Computed values

r2SCAN-D4//ωB97X-D3(BJ) run on gas-phase ligand exchange via proton transfer ZrCl4 + (CH3)2NNH2 → Zr(CH3N(CH3)NH)Cl3 + HCl (remark: the same calculation in ωB97M-V missed its lab check on transition metals' reaction enthalpies) finished: reaction enthalpy at 298 K = 13.0 kJ/mol
PBE0-D3(BJ)//ωB97X-D3(BJ) run on the gas-phase protolysis W(CH3)5F + HF → W(CH3)4F2 + CH4 (remark: the same calculation in ωB97M-V missed its lab check on transition metals' reaction enthalpies) finished: reaction enthalpy at 298 K = -150.6 kJ/mol
r2SCAN-D4//ωB97X-D3(BJ) run on gas-phase ligand exchange MgCp2 + Al(CH3)3 → Mg(CH3)Cp + Al(CH3)2Cp (remark: not checked against measurements) finished: reaction enthalpy at 298 K = 82.4 kJ/mol
PBE0-D3(BJ)//ωB97X-D3(BJ) run on gas-phase abstraction from Ga(CH3)3 by atomic bromine to form Ga(CH2)(CH3)2 and HBr finished: reaction enthalpy at 298 K = 45.8 kJ/mol
r2SCAN-D4//ωB97X-D3(BJ) run on gas-phase reaction Ni(OH)Cl + H2O → Ni(OH)2 + HCl (remark: the same calculation in ωB97M-V missed its lab check on transition metals' reaction enthalpies) finished: reaction enthalpy at 298 K = 74.1 kJ/mol
ωB97M-V//ωB97X-D3(BJ) run on the gas-phase oxidative addition Rh(C2H4)2(acac) + N2H4 → Rh(C2H4)2(acac)(NH2)2, acac: acetylacetonate (remark: this method missed its lab check on transition metals' reaction enthalpies) finished: reaction enthalpy at 298 K = 17.0 kJ/mol, Gibbs energy of reaction at 100 °C and 1 bar = 72.7 kJ/mol, Gibbs energy of reaction at 200 °C and 1 bar = 87.4 kJ/mol, Gibbs energy of reaction at 300 °C and 1 bar = 101.7 kJ/mol, Gibbs energy of reaction at 400 °C and 1 bar = 115.7 kJ/mol
PBE0-D3(BJ)//ωB97X-D3(BJ) run on protolysis of Al(CH3CH(CH3)O)(CH3)(NH2) by NH3 in the gas phase, giving Al(CH3CH(CH3)O)(NH2)2 and CH4 finished: reaction enthalpy at 298 K = -79.0 kJ/mol
ωB97M-V//ωB97X-D3(BJ) run on gas-phase oxygen transfer NbHCp2 + N2O → NbH(O)Cp2 + N2 (remark: this method missed its lab check on transition metals' reaction enthalpies) finished: reaction enthalpy at 298 K = -416.6 kJ/mol, Gibbs energy of reaction at 100 °C and 1 bar = -415.1 kJ/mol, Gibbs energy of reaction at 200 °C and 1 bar = -414.7 kJ/mol, Gibbs energy of reaction at 300 °C and 1 bar = -414.4 kJ/mol, Gibbs energy of reaction at 400 °C and 1 bar = -414.0 kJ/mol
ωB97M-V//ωB97X-D3(BJ) run on the gas-phase protolysis ReCl5 + (CH3)2NNH2 → Re(CH3N(CH3)NH)Cl4 + HCl (remark: this method missed its lab check on transition metals' reaction enthalpies; strong spin-orbit coupling is left out) finished: reaction enthalpy at 298 K = -83.2 kJ/mol, Gibbs energy of reaction at 100 °C and 1 bar = -71.4 kJ/mol, Gibbs energy of reaction at 200 °C and 1 bar = -68.2 kJ/mol, Gibbs energy of reaction at 300 °C and 1 bar = -65.2 kJ/mol, Gibbs energy of reaction at 400 °C and 1 bar = -62.3 kJ/mol
r2SCAN-D4//ωB97X-D3(BJ) run on gas-phase oxidative addition Rh(EtCp) + Cl2 → Rh(EtCp)Cl2 (remark: the same calculation in ωB97M-V missed its lab check on transition metals' reaction enthalpies) finished: reaction enthalpy at 298 K = -506.0 kJ/mol
PBE0-D3(BJ)//ωB97X-D3(BJ) run on gas-phase CH3OH activation by IrCl(CO)3 through oxidative addition to yield IrH(CH3O)Cl(CO)3 (remark: the same calculation in ωB97M-V missed its lab check on transition metals' reaction enthalpies) finished: reaction enthalpy at 298 K = 57.7 kJ/mol
r2SCAN-D4//ωB97X-D3(BJ) run on gas-phase ligand exchange Rh(EtCp)(cod) + Al(CH3)3 → Rh(CH3)(cod) + Al(EtCp)(CH3)2, cod: 1,5-cyclooctadiene (remark: not checked against measurements) finished: reaction enthalpy at 298 K = 148.9 kJ/mol
ωB97M-V//ωB97X-D3(BJ) run on gas-phase protonolysis ZnCl2 + (CH3)2NNH2 → Zn(CH3N(CH3)NH)Cl + HCl finished: reaction enthalpy at 298 K = 105.1 kJ/mol, Gibbs energy of reaction at 100 °C and 1 bar = 106.3 kJ/mol, Gibbs energy of reaction at 200 °C and 1 bar = 106.9 kJ/mol, Gibbs energy of reaction at 300 °C and 1 bar = 107.4 kJ/mol, Gibbs energy of reaction at 400 °C and 1 bar = 107.9 kJ/mol
PBE0-D3(BJ)//ωB97X-D3(BJ) run on vapor-phase ligand metathesis of HfHI3 with BH3 giving HfH2I2 and BH2I (remark: not checked against measurements) finished: reaction enthalpy at 298 K = 122.4 kJ/mol
ωB97M-V//ωB97X-D3(BJ) run on gas-phase abstraction Rh(MeCp)(chd) + F → Rh(cyclo[CH2CHCHCHCHCH])(MeCp) + HF, chd: 1,3-cyclohexadiene (remark: this method missed its lab check on transition metals' reaction enthalpies) finished: reaction enthalpy at 298 K = -222.3 kJ/mol, Gibbs energy of reaction at 100 °C and 1 bar = -233.3 kJ/mol, Gibbs energy of reaction at 200 °C and 1 bar = -236.3 kJ/mol, Gibbs energy of reaction at 300 °C and 1 bar = -239.3 kJ/mol, Gibbs energy of reaction at 400 °C and 1 bar = -242.3 kJ/mol
r2SCAN-D4//ωB97X-D3(BJ) run on vapor-phase ligand metathesis of NbI5 with Al(C2H5)3 giving Nb(C2H5)I4 and Al(C2H5)2I (remark: not checked against measurements) finished: reaction enthalpy at 298 K = -51.5 kJ/mol
PW6B95-D3(BJ)//ωB97X-D3(BJ) run on vapor-phase ligand metathesis of RuF5 with BCl3 giving RuClF4 and BCl2F (remark: not checked against measurements) finished: reaction enthalpy at 298 K = -127.8 kJ/mol
PBE0-D3(BJ)//ωB97X-D3(BJ) run on gas-phase reaction WBr4I + HI → WBr3I2 + HBr (remark: the same calculation in ωB97M-V missed its lab check on transition metals' reaction enthalpies; strong spin-orbit coupling is left out) finished: reaction enthalpy at 298 K = 1.5 kJ/mol
CCSD(T)//ωB97X-D3(BJ) run on the gas-phase ligand exchange TaH3Br2 + SiH4 → TaH4Br + SiH3Br (remark: not checked against measurements) finished: reaction enthalpy at 298 K = 134.2 kJ/mol
ωB97M-V//ωB97X-D3(BJ) run on gas-phase reaction RhF6 + H2O2 → Rh(OOH)F5 + HF (remark: this method missed its lab check on transition metals' reaction enthalpies; spin-contaminated; a ground state's spin is unsure; a species has a lower, rearranged form) finished: reaction enthalpy at 298 K = -178.2 kJ/mol, Gibbs energy of reaction at 100 °C and 1 bar = -180.9 kJ/mol, Gibbs energy of reaction at 200 °C and 1 bar = -181.6 kJ/mol, Gibbs energy of reaction at 300 °C and 1 bar = -182.3 kJ/mol, Gibbs energy of reaction at 400 °C and 1 bar = -183.1 kJ/mol
CCSD(T)//ωB97X-D3(BJ) run on vapor-phase ligand metathesis of GeH4 with AlI3 giving GeH3I and AlHI2 (remark: not checked against measurements) finished: reaction enthalpy at 298 K = 68.1 kJ/mol
PBE0-D3(BJ)//ωB97X-D3(BJ) run on vapor-phase ligand metathesis of SiHCl2CH2CH3 with Zn(C2H5)2 giving SiCl2(CH2CH3)2 and ZnH(C2H5) (remark: not checked against measurements) finished: reaction enthalpy at 298 K = -42.7 kJ/mol
r2SCAN-D4//ωB97X-D3(BJ) run on the gas-phase protolysis Ti(N(CH3)2)2Cl2 + HCOOH → Ti(N(CH3)2)(HCOO)Cl2 + HN(CH3)2 (remark: the same calculation in ωB97M-V missed its lab check on transition metals' reaction enthalpies) finished: reaction enthalpy at 298 K = -41.3 kJ/mol
ωB97M-V//ωB97X-D3(BJ) run on gas-phase reaction WO(CH3O)2F2 + CH3OH → WO(CH3O)3F + HF (remark: this method missed its lab check on transition metals' reaction enthalpies) finished: reaction enthalpy at 298 K = 20.0 kJ/mol, Gibbs energy of reaction at 100 °C and 1 bar = 29.5 kJ/mol, Gibbs energy of reaction at 200 °C and 1 bar = 32.3 kJ/mol, Gibbs energy of reaction at 300 °C and 1 bar = 35.0 kJ/mol, Gibbs energy of reaction at 400 °C and 1 bar = 37.7 kJ/mol
PW6B95-D3(BJ)//ωB97X-D3(BJ) run on the gas-phase protolysis TiCpCl3 + CH3OH → Ti(CH3O)Cl3 + CpH (remark: the same calculation in ωB97M-V missed its lab check on transition metals' reaction enthalpies) finished: reaction enthalpy at 298 K = 20.5 kJ/mol
ωB97M-V//ωB97X-D3(BJ) run on reaction of NiCl2 with SiH2Cl2 to form Ni(SiHCl2)Cl and HCl in the gas phase (remark: not checked against measurements; an atom bridges the metal and another atom in the product) finished: reaction enthalpy at 298 K = 96.0 kJ/mol, Gibbs energy of reaction at 100 °C and 1 bar = 98.5 kJ/mol, Gibbs energy of reaction at 200 °C and 1 bar = 99.0 kJ/mol, Gibbs energy of reaction at 300 °C and 1 bar = 99.4 kJ/mol, Gibbs energy of reaction at 400 °C and 1 bar = 99.7 kJ/mol